Compound, System, Theory, Remark, Result
"short-circuited MIM structure (insulator: wurtzite GaN(0001), electrodes: RuAl(110))", "8 cation layers thick, CsCl-type RuAl strained to match the film, abrupt interfaces, single domain", RPBE on r2SCAN+rVV10 geometries, the same calculation in r2SCAN+rVV10 missed its lab check; the electrode is strained by up to 7.6%; includes any change in the interface's bonding, change in electron Schottky barrier height on polarization reversal (P away from minus toward the electrode) -0.38 eV
a shorted capacitor of tetragonal (P4mm) BaTiO3 (001) between TiN(001) electrodes, "16 cation planes thick, ending in TiO2 below and BaO above, rock-salt TiN strained to fit the film, abrupt single-domain model, at the bottom electrode", PBEsol on r2SCAN+rVV10 geometries, "the same calculation in r2SCAN+rVV10 missed its lab check; the electrode is strained by up to 6.1%; carriers spilled into the film in r2SCAN+rVV10, so barriers and fields reflect a pinned band edge, not the interface; rough, as the potential in the film isn't linear; includes any change in the interface's bonding", change in electron Schottky barrier height on polarization reversal (P away from minus toward the electrode) 0.04 eV
"MFM capacitor at V = 0 (film: Pca21 Hf0.5Zr0.5O2 (111), both electrodes: Ru (0001))", "6 cation planes thick, ordered alloy, hcp Ru strained to fit the film, abrupt single-domain model, polarization counted from cubic fluorite, with 1/2 O removed and 1/2 N added for each outermost cation at its top interface, at the top electrode", RPBE on r2SCAN+rVV10 geometries, the same calculation in r2SCAN+rVV10 missed its lab check; includes any change in the interface's bonding, change in electron Schottky barrier height on polarization reversal (P away from minus toward the electrode) 0.03 eV
"MFM capacitor at V = 0 (film: Pca21 Hf0.5Zr0.5O2 (111), both electrodes: Co (0001))", "thickness: 6 cation planes, alloy: ordered, electrodes: hcp Co strained to the film, model: abrupt single-domain, P reference: cubic fluorite", PBEsol with a finer k-mesh on r2SCAN+rVV10 geometries, the same calculation in r2SCAN+rVV10 missed its lab check; includes any change in the interface's bonding, change in electron Schottky barrier height on polarization reversal (P away from minus toward the electrode) 0.02 eV
"shorted FeCAP made of (001)-oriented Pca21 HfO2 and (0001)-oriented, molybdenum-terminated MoN electrodes", "tFE = 8 cation layers, MoN (NiAs type) strained to the FE, abrupt interfaces, single domain, P referenced to Fm-3m fluorite", LDA on r2SCAN+rVV10 geometries, the same calculation in r2SCAN+rVV10 missed its lab check; the electrode is strained by up to 5.7%; includes any change in the interface's bonding, change in electron Schottky barrier height on polarization reversal (P away from minus toward the electrode) -0.42 eV
"shorted parallel-plate capacitor made of (0001)-oriented WZ Al0.67Sc0.33N and (001)-oriented, iridium-terminated IrAl electrodes", "8 cation monolayers, alloy ordered with zigzag chains of the minor cation, misfit taken up by straining the CsCl-type IrAl, atomically abrupt interfaces, no domain walls", LDA on r2SCAN+rVV10 geometries, the same calculation in r2SCAN+rVV10 missed its lab check; the electrode is strained by up to 5.7%; includes any change in the interface's bonding, change in electron Schottky barrier height on polarization reversal (P away from minus toward the electrode) 0.41 eV
"MFM capacitor at V = 0 (film: Pca21 Hf0.5Zr0.5O2 (001), both electrodes: W (110))", "8 cation planes thick, ordered alloy, bcc W strained to fit the film, abrupt single-domain model, polarization counted from cubic fluorite, with 1/2 H added for each outermost cation at its top interface, at the top electrode", LDA on r2SCAN+rVV10 geometries, the same calculation in r2SCAN+rVV10 missed its lab check; includes any change in the interface's bonding, change in electron Schottky barrier height on polarization reversal (P away from minus toward the electrode) 0.08 eV
wurtzite AlN(0001) thin-film capacitor with its top and bottom Rh(001) electrodes shorted together, "ferroelectric: 8 cation layers, single domain, electrodes: FCC Rh strained to the ferroelectric, interfaces: abrupt", PBEsol with a finer k-mesh on r2SCAN+rVV10 geometries, the same calculation in r2SCAN+rVV10 missed its lab check; includes any change in the interface's bonding, change in electron Schottky barrier height on polarization reversal (P away from minus toward the electrode) 0.03 eV
short-circuited SrRuO3/PbTiO3/SrRuO3 (001) capacitor with a tetragonal P4mm film and SrO-terminated electrodes, "17-cation-layer film, TiO2 termination, biaxial epitaxial strain of -2%, SrRuO3 (cubic perovskite) strained to the film lattice, abrupt monodomain model", r2SCAN+rVV10, "this method missed its lab check; sensitive to spin; carriers spilled into the film in r2SCAN+rVV10, so barriers and fields reflect a pinned band edge, not the interface; includes any change in the interface's bonding", "change in electron Schottky barrier height on polarization reversal (P away from minus toward the electrode) 2.34 eV; electron barrier change ΔΦn upon switching, scaled to the thick-film limit (polarization away from the electrode minus toward it) 3.61 eV; effective screening length 0.145 angstrom"
"MFM capacitor at V = 0 (film: Pca21 Hf0.5Zr0.5O2 (001), both electrodes: Mo (110))", "8 cation planes thick, ordered alloy, bcc Mo strained to fit the film, abrupt single-domain model, polarization counted from cubic fluorite, with 1/2 O removed and 1/2 F added for each outermost cation at its top interface, at the bottom electrode", TASK on r2SCAN+rVV10 geometries, the same calculation in r2SCAN+rVV10 missed its lab check; includes any change in the interface's bonding, change in electron Schottky barrier height on polarization reversal (P away from minus toward the electrode) 0.23 eV
"shorted FeCAP made of (001)-oriented Pca21 Hf0.5Zr0.5O2 and (0001)-oriented, nitrogen-terminated MoN electrodes", "thickness = 8 cation planes, ordered alloy configuration, misfit strain applied to the NiAs-type MoN electrodes, abrupt interfaces and a single domain assumed, polarization w.r.t. nonpolar cubic fluorite", PBEsol with a finer k-mesh on r2SCAN+rVV10 geometries, the same calculation in r2SCAN+rVV10 missed its lab check; the electrode is strained by up to 8.1%; an electrode reconstructed; includes any change in the interface's bonding, change in electron Schottky barrier height on polarization reversal (P away from minus toward the electrode) -0.35 eV
short-circuited Rh(001)/PbTiO3(001)/Rh(001) capacitor with a tetragonal P4mm film, "17 cation planes thick, ending in PbO, fcc Rh strained to fit the film, abrupt single-domain model", TASK on r2SCAN+rVV10 geometries, the same calculation in r2SCAN+rVV10 missed its lab check; includes any change in the interface's bonding, change in electron Schottky barrier height on polarization reversal (P away from minus toward the electrode) 0.33 eV
"FE KNbO3 (tetragonal, P4mm, (001) orientation) between the Ni-terminated faces of two NiAl(001) electrodes shorted together", "17 cation planes with KO outermost, NiAl (structure type CsCl) strained to the film's in-plane cell, sharp-interface monodomain model", LDA on r2SCAN+rVV10 geometries, "the same calculation in r2SCAN+rVV10 missed its lab check; a band edge is near the Fermi level in r2SCAN+rVV10, so carriers may spill into the film; includes any change in the interface's bonding", change in electron Schottky barrier height on polarization reversal (P away from minus toward the electrode) 0.74 eV
a shorted capacitor of tetragonal (P4mm) BaTiO3 (001) between SrO-ended SrRuO3(001) electrodes, "25 cation planes thick, ending in TiO2, cubic perovskite SrRuO3 strained to fit the film, abrupt single-domain model", PBEsol with a finer k-mesh on r2SCAN+rVV10 geometries, "the same calculation in r2SCAN+rVV10 missed its lab check; a band edge is near the Fermi level in r2SCAN+rVV10, so carriers may spill into the film; includes any change in the interface's bonding", change in electron Schottky barrier height on polarization reversal (P away from minus toward the electrode) 0.82 eV
"shorted parallel-plate capacitor made of (0001)-oriented WZ Zn0.67Mg0.33O and (111)-oriented, titanium-terminated TiN electrodes", "thickness: 8 cation planes, alloy ordering: zigzag chains of the minority cation, electrodes: B1 TiN strained to the film, domain state: single", LDA on r2SCAN+rVV10 geometries, "the same calculation in r2SCAN+rVV10 missed its lab check; the electrode is strained by up to 6.1%; an interface reacted; carriers spilled into the film in r2SCAN+rVV10, so barriers and fields reflect a pinned band edge, not the interface; includes any change in the interface's bonding", change in electron Schottky barrier height on polarization reversal (P away from minus toward the electrode) -1.22 eV
a shorted capacitor of tetragonal (P4mm) PbTiO3 (001) between Pt(001) electrodes, "16 cation planes thick, ending in TiO2 below and PbO above, fcc Pt strained to fit the film, abrupt single-domain model, at the bottom electrode", r2SCAN+rVV10, "this method missed its lab check; a band edge is near the Fermi level in r2SCAN+rVV10, so carriers may spill into the film; includes any change in the interface's bonding", "change in electron Schottky barrier height on polarization reversal (P away from minus toward the electrode) 0.91 eV; electron barrier change ΔΦn upon switching, scaled to the thick-film limit (polarization away from the electrode minus toward it) 1.02 eV; effective screening length 0.049 angstrom"
polar o-phase (Pca21) ZrO2 (111) layer between two grounded Ni (111) contacts, "sharp-interface monodomain model, 6 cation planes, fcc Ni strained to the film's in-plane cell, cubic fluorite reference for P", PBEsol on r2SCAN+rVV10 geometries, the same calculation in r2SCAN+rVV10 missed its lab check; includes any change in the interface's bonding, change in electron Schottky barrier height on polarization reversal (P away from minus toward the electrode) -0.05 eV
short-circuited TiB2(0001)/Al0.67Sc0.33N(0001)/TiB2(0001) capacitor with a wurtzite film and Ti-terminated electrodes, "8 cation monolayers, alloy ordered with zigzag chains of the minor cation, misfit taken up by straining the AlB2-type TiB2, atomically abrupt interfaces, no domain walls", LDA on r2SCAN+rVV10 geometries, the same calculation in r2SCAN+rVV10 missed its lab check; the electrode is strained by up to 6.8%; sensitive to spin; includes any change in the interface's bonding, change in electron Schottky barrier height on polarization reversal (P away from minus toward the electrode) -0.98 eV
a shorted capacitor of polar (Pca21) Hf0.5Zr0.5O2 (001) between TaN(110) electrodes, "8 cation planes thick, ordered alloy, rock-salt TaN strained to fit the film, abrupt single-domain model, polarization counted from cubic fluorite", RPBE on r2SCAN+rVV10 geometries, the same calculation in r2SCAN+rVV10 missed its lab check; includes any change in the interface's bonding, change in electron Schottky barrier height on polarization reversal (P away from minus toward the electrode) 0.60 eV
shorted MFM stack of NbN(110)/o-Hf0.5Zr0.5O2(001) (Pca21)/NbN(110), "d = 8 cation planes, ordered cation sublattice, B1-phase NbN strained to be commensurate with the film, one domain, abrupt junctions, P referred to the cubic fluorite parent phase", RPBE on r2SCAN+rVV10 geometries, the same calculation in r2SCAN+rVV10 missed its lab check; includes any change in the interface's bonding, change in electron Schottky barrier height on polarization reversal (P away from minus toward the electrode) 1.25 eV
wurtzite Al0.67Sc0.33N(0001) thin-film capacitor with its top and bottom Pt(111) electrodes shorted together, "8 cation planes thick, ordered alloy with zigzag chains of the rarer cation, fcc Pt strained to fit the film, single domain, with 1 N added for each outermost cation at its top interface, at the top electrode", PBEsol on r2SCAN+rVV10 geometries, the same calculation in r2SCAN+rVV10 missed its lab check; an interface reacted; includes any change in the interface's bonding, change in electron Schottky barrier height on polarization reversal (P away from minus toward the electrode) 0.44 eV
short-circuited SrIrO3/PbZr0.5Ti0.5O3/SrIrO3 (001) capacitor with a tetragonal P4mm film and SrO-terminated electrodes, "17 cation planes thick, ending in (Zr,Ti)O2, ordered alloy, cubic perovskite SrIrO3 strained to fit the film, abrupt single-domain model", LDA on r2SCAN+rVV10 geometries, "the same calculation in r2SCAN+rVV10 missed its lab check; sensitive to spin; a band edge is near the Fermi level in r2SCAN+rVV10, so carriers may spill into the film; includes any change in the interface's bonding", change in electron Schottky barrier height on polarization reversal (P away from minus toward the electrode) 1.92 eV
wurtzite-phase AlN (0001) layer between two grounded Co (0001) contacts, "8 cation planes thick, hcp Co strained to fit the film, abrupt single-domain model", RPBE on r2SCAN+rVV10 geometries, the same calculation in r2SCAN+rVV10 missed its lab check; an electrode reconstructed; includes any change in the interface's bonding, change in electron Schottky barrier height on polarization reversal (P away from minus toward the electrode) -0.11 eV
a shorted capacitor of polar (Pca21) Hf0.5Zr0.5O2 (001) between Ti-ended TiN(111) electrodes, "8 cation planes thick, ordered alloy, at -2% biaxial strain, rock-salt TiN strained to fit the film, abrupt single-domain model, polarization counted from cubic fluorite", PBEsol with a finer k-mesh on r2SCAN+rVV10 geometries, the same calculation in r2SCAN+rVV10 missed its lab check; includes any change in the interface's bonding, change in electron Schottky barrier height on polarization reversal (P away from minus toward the electrode) 0.33 eV
"shorted parallel-plate capacitor made of (0001)-oriented WZ AlN and (001)-oriented, aluminum-terminated NiAl electrodes", "8 cation layers thick, CsCl-type NiAl strained to match the film, abrupt interfaces, single domain", LDA on r2SCAN+rVV10 geometries, the same calculation in r2SCAN+rVV10 missed its lab check; the electrode is strained by up to 6.0%; includes any change in the interface's bonding, change in electron Schottky barrier height on polarization reversal (P away from minus toward the electrode) -0.85 eV
w-AlN(0001) capacitor with SrO-terminated SrNbO3(001) electrodes under short-circuit boundary conditions, "abrupt single-domain model, 8 cation planes across the film, cubic perovskite SrNbO3 lattice-matched to the film by strain", LDA on r2SCAN+rVV10 geometries, the same calculation in r2SCAN+rVV10 missed its lab check; the electrode is strained by up to 5.7%; an electrode reconstructed; sensitive to spin; includes any change in the interface's bonding, change in electron Schottky barrier height on polarization reversal (P away from minus toward the electrode) 2.93 eV
polar o-phase (Pca21) Hf0.5Zr0.5O2 (111) layer between two grounded Rh (111) contacts, "thickness = 8 cation planes, ordered alloy configuration, misfit strain applied to the fcc Rh electrodes, abrupt interfaces and a single domain assumed, polarization w.r.t. nonpolar cubic fluorite", PBEsol with a finer k-mesh on r2SCAN+rVV10 geometries, the same calculation in r2SCAN+rVV10 missed its lab check; includes any change in the interface's bonding, change in electron Schottky barrier height on polarization reversal (P away from minus toward the electrode) -0.10 eV
short-circuited WN(0001)/GaN(0001)/WN(0001) capacitor with a wurtzite film and N-terminated electrodes, "8 cation layers thick, NiAs-type WN strained to match the film, abrupt interfaces, single domain", RPBE on r2SCAN+rVV10 geometries, the same calculation in r2SCAN+rVV10 missed its lab check; an electrode reconstructed; includes any change in the interface's bonding, change in electron Schottky barrier height on polarization reversal (P away from minus toward the electrode) -0.05 eV
a shorted capacitor of polar (Pca21) Hf0.5Zr0.5O2 (111) between Au(111) electrodes, "6 cation planes thick, ordered alloy, fcc Au strained to fit the film, abrupt single-domain model, polarization counted from cubic fluorite", LDA on r2SCAN+rVV10 geometries, the same calculation in r2SCAN+rVV10 missed its lab check; the electrode is strained by up to 7.2%; an electrode reconstructed; includes any change in the interface's bonding, change in electron Schottky barrier height on polarization reversal (P away from minus toward the electrode) 0.33 eV
"shorted parallel-plate capacitor made of (0001)-oriented WZ Al0.75Y0.25N and (111)-oriented, nitrogen-terminated TaN electrodes", "thickness = 8 cation planes, lower-concentration cation in ordered zigzag chains, misfit strain applied to the rock-salt TaN electrodes, abrupt interfaces and a single domain assumed", PBEsol with a finer k-mesh on r2SCAN+rVV10 geometries, the same calculation in r2SCAN+rVV10 missed its lab check; the electrode is strained by up to 7.8%; an electrode reconstructed; includes any change in the interface's bonding, change in electron Schottky barrier height on polarization reversal (P away from minus toward the electrode) -0.25 eV
"short-circuited MIM structure (insulator: wurtzite AlN(0001), electrodes: TiN(110))", "sharp-interface monodomain model, 8 cation planes, TiN (NaCl prototype, Fm-3m) strained to the film's in-plane cell", spin-polarized r2SCAN+rVV10 on geometries relaxed without spin, the same calculation in r2SCAN+rVV10 missed its lab check; the electrode is strained by up to 6.0%; includes any change in the interface's bonding, change in electron Schottky barrier height on polarization reversal (P away from minus toward the electrode) 1.55 eV
a shorted capacitor of tetragonal (P4mm) BaTiO3 (001) between Pt(001) electrodes, "17 cation planes thick, ending in BaO, fcc Pt strained to fit the film, abrupt single-domain model", PBEsol on r2SCAN+rVV10 geometries, the same calculation in r2SCAN+rVV10 missed its lab check; includes any change in the interface's bonding, change in electron Schottky barrier height on polarization reversal (P away from minus toward the electrode) -0.40 eV